First-principles data

| formula | functional | local spin moment on Fe [μ_B] |
|---|---|---|
| iron pyrite (FeS₂) | PBE+D3 | 0.00 |
| cementite (Fe₃C) | rVV10 | 1.83 |